r2SCAN+D3(BJ) run on Ti4BN2 in Cmcm, neutral N-site vacancy, supercell size: 42 atoms finished: density of electronic states g(E) within roughly 0.4 eV on either side of the Fermi level = 0.470 states/eV per atom
r2SCAN+D3(BJ)-ATM run on LuLaO2 in R-3m finished: density of electronic states g(E) within roughly 0.4 eV on either side of the Fermi level = 0.225 states/eV per atom